Crystal	Space group	Case	Functional	Remark	Total net spin on hafnium atoms [electrons]	Total net spin on nitrogen atoms [electrons]	Total net spin on oxygen atoms [electrons]
HfO2	Pca21	N dopant on an O site (N(O)), defect charge 0, S = 1/2, O position (3 × Hf, d_avg = 2.10 Å), ~C1 point symmetry	PBEsol on HSE06 geometries	the electron may be partly the host's own	0.00	0.76	0.24